Calculations on Ag/Cu(111) (single adatom) with GGA-PBEsol (remark: the same calculation in r2SCAN+rVV10 missed its lab check on metal adatoms) yield an adsorption energy referenced to the isolated gas-phase atom (negative if bound) of -2.623 eV.